Calculated properties

Compound	System	Functional	Remark	Result
Ga2O3 in the amorphous state	reaction Ga-O + HCl → Ga-Cl + H-O of one molecule with one Ga-O bond, at one 1.85 Å bond picked as typical, with the attacked Ga bonded to 4 O, and the leaving O to 3 Ga at angles of 113° and 130° to the bond	rev-vdW-DF2 on r2SCAN+rVV10 geometries	the same calculation in r2SCAN+rVV10 missed its lab check on reaction energies; a learned potential made the glass; other bonds change too; the search is unsure in glasses with a metal; the molecule falls apart with no barrier; the attacked bond doesn't fully break; includes a lasting rearrangement of the glass	net reaction energy E_rxn (reference: molecule in vacuum and empty glass matrix, negative values favorable) 0.62 eV
reaction HCOOH* → HCO* + OH* on Ru(0001) precovered with 1.3 cod per nm²	1.59 nm² cell, cod: 1,5-cyclooctadiene	optB88-vdW//rev-vdW-DF2	not checked against measurements	Δ_rE for separately adsorbed species -0.49 eV
surface reaction Si3H8(ads) → SiH3SiHSiH3(ads) + H(ads) on Co/Si-terminated CoSi(100) initially covered with 8.5 Cl adatoms per nm²	1.17 nm² cell	RPBE//rev-vdW-DF2	not checked against measurements; the surface itself rearranges; it may split as it lands; the layer rearranges into a higher form than its reference, and a lower one may exist	Δ_rE for separately adsorbed species 1.88 eV
the reaction AlH2(CH2CHCH2)* → AlH(CH2CHCH2)* + H* on Al-terminated NiAl(100)	-	RPBE//rev-vdW-DF2	this method puts whole depositions too far uphill	Δ_rE for separately adsorbed species 0.01 eV
the reaction CCCH(O)O* → CCCHO* + O* on Ir(100)	-	optB88-vdW//rev-vdW-DF2	not checked against measurements	Δ_rE for separately adsorbed species -0.78 eV
Mo–Cl bond cleavage in MoCl* on Si-terminated Mo3Si(110) precovered to 5.9 O per nm²	1.35 nm² cell	optB88-vdW//rev-vdW-DF2	this method puts whole depositions too far uphill; the layer rearranges into a higher form than its reference, and a lower one may exist	Δ_rE for separately adsorbed species 0.66 eV
formation of Al(N(CH3)2)3* and Cl* from Al(N(CH3)2)3Cl* on the Ni2Al3(10-11) slab terminated by Al atoms	-	r2SCAN+rVV10//rev-vdW-DF2	this method puts whole depositions too far uphill	Δ_rE for separately adsorbed species -0.28 eV
the reaction HCOOH* → HCO* + OH* on Rh(211) precovered with 2.8 CH2CHCH2 per nm²	1.07 nm² cell	RPBE//rev-vdW-DF2	not checked against measurements; an adsorbed state may be short-lived	Δ_rE for separately adsorbed species -0.05 eV
dissociation of SiH3CH3* into CH3* and SiH3* on the Si-terminated NbSi2(10-12) slab precovered by CH3O at 7.8 per nm²	1.53 nm² cell	rev-vdW-DF2	not checked against measurements; the surface itself rearranges; an adsorbed state may be short-lived; the layer rearranges into a higher form than its reference, and a lower one may exist	Δ_rE for separately adsorbed species 0.83 eV
AlN(0001) covered with H	reaction SiH2Cl2(g) + H* → SiH2Cl* + HCl(g) (exchange with a surface group; the molecule's Si atom gives one of its own H atoms to the leaving group, and takes the surface's) at a surface Al atom, H on three top atoms in four, 1.00 nm² cell	r2SCAN+rVV10	not checked against measurements; other bonds change too	E(separated products) − E(separated reactants) -0.79 eV
α-cristobalite SiO2(101) with a single-silanol surface concentration of 4.9 × 10¹⁴ cm⁻²	reaction Zr-O-H* + TiCl4 → Zr-O-TiCl3* + HCl (next cycle's ligand exchange; following O-H* + ZrCl4 → O-ZrCl3* + HCl and then O-ZrCl3* + H2O → O-ZrCl2(OH)* + HCl and then O-ZrCl2(OH)* + H2O → O-ZrCl(OH)2* + HCl and then O-ZrCl(OH)2* + H2O → O-Zr(OH)3* + HCl; the grafted Zr is bonded to one O and one OH of the surface), 1.63 nm² cell	r2SCAN+rVV10	not checked against measurements; other bonds change too	E(separated products) − E(separated reactants) -0.29 eV; reaction energy ΔE_r before product desorption, referenced to the separated reactants -0.59 eV; energy of desorption of the volatile reaction product 0.29 eV
In2O3 in the amorphous state	reaction In-O + NH3 → In-NH2 + H-O of one molecule with one In-O bond, at one 2.21 Å bond picked for a low transition state, with the attacked In bonded to 5 O, and the leaving O to 4 In at angles of 86°, 94° and 146° to the bond	PBE0-D3(BJ) on r2SCAN+rVV10 geometries	the same calculation in r2SCAN+rVV10 missed its lab check on reaction energies; a learned potential made the glass; other bonds change too; the search is unsure in glasses with a metal; counted from a lower form of the glass	net reaction energy E_rxn (reference: molecule in vacuum and empty glass matrix, negative values favorable) 0.35 eV